DFT results

According to TASK, O on C's site near the interface of SiO2 on the polar faces of 4H-SiC (4.2 Å into the 4H-SiC from interface 1, the Si face, (0001), of 4H-SiC against SiO2) (remark: one site in one model; the same calculation in HSE06 missed its lab check) has a transition level above valence band of 4H-SiC (+2/+1) of 1.71 eV and a transition level above valence band of 4H-SiC (+1/0) of 2.16 eV.